{"compound": "La₂Os₄GaCu₃C₂", "space_group": "I4mm", "method": "DFT (r2SCAN)", "remark": "doubtful: the cell and its end members may not have kept one structure", "energy of mixing from LaOs2Ga2C and LaOs2Cu2C in the P4/mmm structure [meV/atom]": -33.57}